First-principles data

Calculations on Ru at the Σ17 (410)[001] symmetric tilt grain boundary in fcc Cu (one solute atom per 0.79 nm²) with DFT (PBEsol) (remark: the same calculation in r2SCAN missed its lab check) yield a segregation energy from a substitutional site in bulk Cu (negative if bound) (most stable site) of -0.21 eV.